First-principles data

Task: estimate the PBE result for Mn₃Fe₃C [Fd-3m, cubic].
Answer: net magnetic moment 1.71 μB/atom

Task: estimate the PBE result for SbNb₂AsO₁₀ [Pm, monoclinic] (+3.6% biaxial (001) strain at constant perpendicular cell length).
Answer: energy relative to the unstrained cell 33.40 meV/atom and mean in-plane stress, positive in tension 10.67 GPa